r²SCAN+rVV10 predicts that Bi<sub>4</sub>SnSc<sub>5</sub> (space group I4/m, No. 87) has an electric field gradient V<sub>zz</sub> at Sn of 2.09 ×10²¹ V/m², a (V<sub>xx</sub> − V<sub>yy</sub>)/V<sub>zz</sub> at the Sn site of 0.00, an electric field gradient V<sub>zz</sub> at Bi of 1.71 ×10²¹ V/m², a (V<sub>xx</sub> − V<sub>yy</sub>)/V<sub>zz</sub> at the Bi site of 0.17, an absolute value of the nuclear quadrupole coupling constant of bismuth of 17.5 MHz and a Bi NQR frequency ν<sub>NQR</sub> (highest line) of 2.91 MHz.

r²SCAN+rVV10 predicts that YLa<sub>4</sub>S<sub>4</sub> (space group I4/m, No. 87) has an electric field gradient V<sub>zz</sub> at La of 2.24 ×10²¹ V/m², a (V<sub>xx</sub> − V<sub>yy</sub>)/V<sub>zz</sub> at the La site of 0.28, an absolute value of the nuclear quadrupole coupling constant of lanthanum of 11.2 MHz, a La NQR frequency ν<sub>NQR</sub> (highest line) of 2.38 MHz, an electric field gradient V<sub>zz</sub> at Y of 3.81 ×10²¹ V/m² and a (V<sub>xx</sub> − V<sub>yy</sub>)/V<sub>zz</sub> at the Y site of 0.00.

r²SCAN predicts that RhZnLiF<sub>6</sub> (space group P4<sub>2</sub>nm, No. 102) has an electric field gradient V<sub>zz</sub> at Li of -0.028 ×10²¹ V/m², a (V<sub>xx</sub> − V<sub>yy</sub>)/V<sub>zz</sub> at the Li site of 0.76, an absolute value of the nuclear quadrupole coupling constant of lithium of 0.027 MHz, a Li NQR frequency ν<sub>NQR</sub> (highest line) of 0.015 MHz, an electric field gradient V<sub>zz</sub> at Zn of 1.80 ×10²¹ V/m² and a (V<sub>xx</sub> − V<sub>yy</sub>)/V<sub>zz</sub> at the Zn site of 0.22.

r²SCAN predicts that RuTi<sub>2</sub>S<sub>4</sub> (space group C2/m, No. 12) has an electric field gradient V<sub>zz</sub> at Ti of -2.39 ×10²¹ V/m², a (V<sub>xx</sub> − V<sub>yy</sub>)/V<sub>zz</sub> at the Ti site of 0.08, an absolute value of the nuclear quadrupole coupling constant of titanium of 14.3 MHz, a Ti NQR frequency ν<sub>NQR</sub> (highest line) of 3.06 MHz, an electric field gradient V<sub>zz</sub> at Ru of 4.31 ×10²¹ V/m² and a (V<sub>xx</sub> − V<sub>yy</sub>)/V<sub>zz</sub> at the Ru site of 0.39.

r²SCAN+rVV10 predicts that NiTaS<sub>5</sub> (space group Cmcm, No. 63) has an electric field gradient V<sub>zz</sub> at Ni of -0.87 ×10²¹ V/m², a (V<sub>xx</sub> − V<sub>yy</sub>)/V<sub>zz</sub> at the Ni site of 0.24, an absolute value of the nuclear quadrupole coupling constant of nickel of 3.40 MHz, a Ni NQR frequency ν<sub>NQR</sub> (highest line) of 1.72 MHz, an electric field gradient V<sub>zz</sub> at Ta of 4.96 ×10²¹ V/m² and a (V<sub>xx</sub> − V<sub>yy</sub>)/V<sub>zz</sub> at the Ta site of 0.42.

r²SCAN+rVV10 predicts that Bi<sub>2</sub>SnGa<sub>2</sub> (space group P4/mbm, No. 127) has an electric field gradient V<sub>zz</sub> at Bi of 26.5 ×10²¹ V/m², a (V<sub>xx</sub> − V<sub>yy</sub>)/V<sub>zz</sub> at the Bi site of 0.75, an absolute value of the nuclear quadrupole coupling constant of bismuth of 270 MHz and a Bi NQR frequency ν<sub>NQR</sub> (highest line) of 42.9 MHz.

r²SCAN gives CaMgSnO4 (space group Imma) an electric field gradient V<sub>zz</sub> at Ca of 0.29 ×10²¹ V/m², a (V<sub>xx</sub> − V<sub>yy</sub>)/V<sub>zz</sub> at the Ca site of 0.46, an absolute value of the nuclear quadrupole coupling constant of calcium of 0.284 MHz, a Ca NQR frequency ν<sub>NQR</sub> (highest line) of 0.059 MHz, an electric field gradient V<sub>zz</sub> at Mg of -1.32 ×10²¹ V/m² and a (V<sub>xx</sub> − V<sub>yy</sub>)/V<sub>zz</sub> at the Mg site of 0.95.

r²SCAN+rVV10 predicts that BeH<sub>4</sub>P<sub>2</sub>O<sub>4</sub> (space group P4<sub>1</sub>2<sub>1</sub>2, No. 92) has an electric field gradient V<sub>zz</sub> at Be of 0.062 ×10²¹ V/m², a (V<sub>xx</sub> − V<sub>yy</sub>)/V<sub>zz</sub> at the Be site of 0.92, an absolute value of the nuclear quadrupole coupling constant of beryllium of 0.080 MHz, a Be NQR frequency ν<sub>NQR</sub> (highest line) of 0.045 MHz, an electric field gradient V<sub>zz</sub> at P of -2.19 ×10²¹ V/m² and a (V<sub>xx</sub> − V<sub>yy</sub>)/V<sub>zz</sub> at the P site of 0.54.

r²SCAN predicts that Cu<sub>3</sub>CoCa<sub>2</sub>Ge<sub>4</sub> (space group P-4m2, No. 115) has an electric field gradient V<sub>zz</sub> at Ca of 0.81 ×10²¹ V/m², a (V<sub>xx</sub> − V<sub>yy</sub>)/V<sub>zz</sub> at the Ca site of 0.54, an absolute value of the nuclear quadrupole coupling constant of calcium of 0.797 MHz, a Ca NQR frequency ν<sub>NQR</sub> (highest line) of 0.165 MHz, an electric field gradient V<sub>zz</sub> at Co of -1.63 ×10²¹ V/m² and a (V<sub>xx</sub> − V<sub>yy</sub>)/V<sub>zz</sub> at the Co site of 0.00.

r²SCAN gives Rh<sub>5</sub>FeHf<sub>6</sub> (space group Cmmm, No. 65) an electric field gradient V<sub>zz</sub> at Fe of -0.80 ×10²¹ V/m² and a (V<sub>xx</sub> − V<sub>yy</sub>)/V<sub>zz</sub> at the Fe site of 0.31.

r²SCAN gives Ni3InSnS2 (space group R-3m) an electric field gradient V<sub>zz</sub> at Ni of 1.81 ×10²¹ V/m², a (V<sub>xx</sub> − V<sub>yy</sub>)/V<sub>zz</sub> at the Ni site of 0.59, an absolute value of the nuclear quadrupole coupling constant of nickel of 7.07 MHz, a Ni NQR frequency ν<sub>NQR</sub> (highest line) of 3.74 MHz, an electric field gradient V<sub>zz</sub> at In of 21.6 ×10²¹ V/m² and a (V<sub>xx</sub> − V<sub>yy</sub>)/V<sub>zz</sub> at the In site of 0.00.

r²SCAN gives TiRh3Al2 (space group P4/mmm) an electric field gradient V<sub>zz</sub> at Ti of 1.38 ×10²¹ V/m², a (V<sub>xx</sub> − V<sub>yy</sub>)/V<sub>zz</sub> at the Ti site of 0.00, an absolute value of the nuclear quadrupole coupling constant of titanium of 8.25 MHz, a Ti NQR frequency ν<sub>NQR</sub> (highest line) of 1.77 MHz, an electric field gradient V<sub>zz</sub> at Al of -0.36 ×10²¹ V/m² and a (V<sub>xx</sub> − V<sub>yy</sub>)/V<sub>zz</sub> at the Al site of 0.00.